Within PBEsol, the Σ11 (77-1)/(-5-57)[1-10] asymmetric tilt grain boundary in rock-salt MgO (remark: from thin grains and few k-points, so it can be tenths of an eV off; the two grains' band edges are offset, which narrows the gap) is found to have a position of the highest occupied level relative to the bulk valence band edge of 0.79 eV and a lowest unoccupied state energy referenced to the bulk conduction-band minimum of -1.10 eV.